{"compound": "RuO + I⁺ + 2e⁻ channel in the electron ionization of gas-phase RuOI", "method": "r2SCAN-D4//ωB97X-D3(BJ)", "remark": "not checked against measurements; includes a large, rough spin-orbit shift; a ground state's spin is unsure", "thermochemical threshold energy at 0 K [eV]": 13.00}
{"compound": "the gas-phase dissociative electron attachment e⁻ + SiHBrI2 → SiBrI2 + H⁻", "method": "r2SCAN-D4//ωB97X-D3(BJ)", "remark": "not checked against measurements", "thermochemical threshold energy at 0 K [eV]": 2.69}
{"compound": "dissociative electron attachment to gas-phase CHClBr yielding CHCl⁻ + Br", "method": "CCSD(T)//ωB97X-D3(BJ)", "remark": "not checked against measurements", "thermochemical threshold energy at 0 K [eV]": 1.68}
{"compound": "the gas-phase dissociative electron attachment e⁻ + EtNH2 → CH2NH2 + CH3⁻", "system": "parent molecule: ethylamine", "method": "CCSD(T)//ωB97X-D3(BJ)", "remark": "not checked against measurements", "thermochemical threshold energy at 0 K [eV]": 3.43}
{"compound": "dissociative electron attachment to gas-phase TaF(OH) yielding Ta(OH)⁻ + F", "method": "PBE0-D3(BJ)//ωB97X-D3(BJ)", "remark": "not checked against measurements; a ground state's spin is unsure", "thermochemical threshold energy at 0 K [eV]": 6.18}
{"compound": "gas-phase ion-pair formation e⁻ + YCl3(OMe2) → YCl2(OMe2)⁺ + Cl⁻ + e⁻", "method": "PBE0-D3(BJ)//ωB97X-D3(BJ)", "remark": "not checked against measurements", "thermochemical threshold energy at 0 K [eV]": 7.46}
{"compound": "gas-phase dissociative ionization e⁻ + SiMe2(OEt)2 → SiMe2(OEt) + OEt⁺ (rearranged) + 2 e⁻", "method": "PBE0-D3(BJ)//ωB97X-D3(BJ)", "remark": "not checked against measurements", "thermochemical threshold energy at 0 K [eV]": 11.26}
{"compound": "dissociative electron attachment to gas-phase CFCl yielding CF⁻ + Cl", "method": "CCSD(T)//ωB97X-D3(BJ)", "remark": "not checked against measurements", "thermochemical threshold energy at 0 K [eV]": 2.95}